First-principles data

1. SiClOH* → OH* + SiCl* on hex. MoSi₂(10-11) (Si-term.): RPBE//rev-vdW-DF2 (remark: not checked against measurements) reaction energy (each species adsorbed separately) -0.22 eV
2. pair of hydrogen atoms in a single oxygen vacancy in a-InGaZnO₄ at a low density of 4.75 g/cm³, mean over sites, Fermi level at the conduction band minimum, against ½O2 and ½H2: DD-PBE0 (remark: a learned potential made the glass; not checked against measurements) formation energy (charge +2) 4.51 eV, formation energy (charge 0) 3.61 eV
3. N_O in amorphous In-Ga-Zn-O (In:Ga:Zn = 1:3:2), at an O site originally bonded to Ga at 1.82 Å, Zn at 1.99 Å, Zn at 2.00 Å, Zn at 2.02 Å: HSE06 (relaxed in HSE06) (remark: a learned potential made the glass; not checked against measurements, and a related check on crystals missed; one site in one model) reaction energy of filling the O vacancy (negative if favourable) (from ½N2, charge 0 when empty and -1 when filled, Fermi level at the conduction band minimum) -0.05 eV, reaction energy of filling the O vacancy (negative if favourable) (from ½N2, charge +2 when empty and -1 when filled, Fermi level at the conduction band minimum) -0.49 eV
4. Ta substituting for Si at the Σ11 (113)[1-10] symmetric tilt grain boundary in fluorite CoSi2, 1.07 solute atoms per nm²: PBEsol (remark: not checked against measurements) segregation energy from the same sort of site in bulk CoSi2 (negative if bound) (most stable site) -0.52 eV